DFT results

amorphous In₂O₃, In atom (bonded to 5 O; 3.76 Å from the defect) at an O vacancy holding two H (charge 0; as two H on metals; the missing O was bonded to 4 In; nearest metals In at 2.0 Å, In at 2.1 Å, In at 2.9 Å, In at 3.2 Å and In at 3.6 Å) by r2SCAN (remark: not checked against measurements; a learned potential made the glass; the structure isn't a minimum in HSE06; with the core hole its sign may differ) => initial-state In 1s binding energy relative to the average for indium in the defect-free film 0.18 eV, initial-state In 1s core-level shift (CLS) from the same atom's binding energy in the pristine structure 0.12 eV
InGaZnO₄ in a low-density amorphous state at 5.24 g/cm³, In atom (bonded to 6 O; 2.62 Å from the defect) at interstitial H (charge +1; as a hydroxyl; nearest metals In at 2.6 Å, In at 2.6 Å, In at 2.9 Å, Ga at 3.1 Å and In at 3.1 Å) by r2SCAN (remark: not checked against measurements; a learned potential made the glass; without the cell's charged background, about 0.2 eV higher per unit of positive charge; with the core hole its sign may differ) => initial-state In 1s binding energy relative to the average for indium in the defect-free film 0.14 eV, initial-state In 1s core-level shift (CLS) from the same atom's binding energy in the pristine structure 0.14 eV
amorphous In-Ga-Zn oxide (In:Ga:Zn = 2:1:1), In atom (bonded to 6 O; 2.79 Å from the defect) at interstitial H (charge +1; as a hydroxyl; nearest metals In at 2.6 Å, In at 2.8 Å, Ga at 2.8 Å, In at 2.9 Å and Ga at 3.1 Å) by r2SCAN (remark: not checked against measurements; a learned potential made the glass; without the cell's charged background, about 0.2 eV higher per unit of positive charge; with the core hole its sign may differ) => initial-state In 1s binding energy relative to the average for indium in the defect-free film 0.24 eV, initial-state In 1s core-level shift (CLS) from the same atom's binding energy in the pristine structure 0.33 eV
non-crystalline In–Ga–Zn oxide with [In]:[Ga]:[Zn] = 3:1:2, In atom (bonded to 6 O; 3.56 Å from the defect) at an O vacancy (charge +2; the missing O was bonded to 3 In and 1 Ga; nearest metals Ga at 2.2 Å, In at 2.3 Å, In at 2.4 Å, In at 2.5 Å and Zn at 3.2 Å) by r2SCAN (remark: not checked against measurements; a learned potential made the glass; without the cell's charged background, about 0.2 eV higher per unit of positive charge; with the core hole its sign may differ) => initial-state In 1s binding energy relative to the average for indium in the defect-free film -0.25 eV, initial-state In 1s core-level shift (CLS) from the same atom's binding energy in the pristine structure 0.17 eV